Computed values

PBE+D3(BJ) predicts that SiSSe (P3m1) has a conduction-band effective mass of 0.32 m₀.

DFT (PBE) gives monoclinic ScInO3 (P2/m, monoclinic) a conduction-band effective mass of 0.25 m₀.